Simulation summary

| Formula | Symmetry | Method | Remark | Formation enthalpy [eV atom⁻¹] |
|---|---|---|---|---|
| LiCa2NS | P4/mmm | PBEsol+D3 | - | -1.55 |
| Rb$_3$LaF$_6$ | C2/m | WC | doubtful: it includes the strain energy of another functional's geometry | -3.25 |
| Ca$_3$AuAl$_3$Ge$_2$ | P$\bar{6}$2m | r2SCAN+SOC | - | -0.70 |
| MgRhZn | Amm2 | rev-vdW-DF2 | doubtful: it includes the strain energy of another functional's geometry | -0.42 |
| MgGa$_2$Ge$_2$ | I4/mmm | AM05 | doubtful: it includes the strain energy of another functional's geometry | 0.08 |
| TiHf$_2$B$_6$ | P6/mmm | WC | - | -1.05 |
| Ru$_3$ZnSi$_2$ | P4/mmm | DFT-HSE06 | doubtful: it includes the strain energy of another functional's geometry | -0.64 |
| Y10BC | C2/m | DFT-PBEsol | - | -0.04 |